Simulation summary

formula; space group; functional; result
monoclinic Sc₂VPd₃; P2/m; PET-OMat-S (machine-learned potential); atomic volume 17.3 Å3/atom
SnTeH2; R-3m; r2SCAN+rVV10; "mass density 6.380 g cm⁻³; mean nearest-neighbour (NN) spacing 2.272 Å; a-axis lattice constant 3.789 Å; unit-cell edge length c 31.19 Å; mean bond length between the Sn site and its 7 nearest neighbours 2.263 Å"